DFT results

Σ17 (530)[001] symmetric tilt boundary in bcc molybdenum containing nitrogen impurities, solute in interstitial positions, 1.15 per nm² of boundary area by PBEsol + Landauer transport (remark: the same calculation in r2SCAN missed its lab check on pure metals' clean boundaries; may not be converged) -> added area-specific resistance vs. the undoped boundary 0.050 fΩ m², Sharvin-corrected specific resistance 0.861 fΩ m², electron reflection coefficient R (mean) 51.6 %, Landauer G/A 0.5988 ×10¹⁵ S/m²
Cl at the Σ7 (111) twist grain boundary in fcc Cu, taking the place of copper atoms, 2.58 solute atoms per square nanometre by LAK + Landauer transport (remark: the same calculation in r2SCAN missed its lab check on pure metals' clean boundaries; the solute changed the boundary's structure; may not be converged) -> added area-specific resistance vs. the undoped boundary 0.346 fΩ m², Sharvin-corrected specific resistance 0.450 fΩ m², electron reflection coefficient R (mean) 33.4 %, Landauer G/A 0.7419 ×10¹⁵ S/m²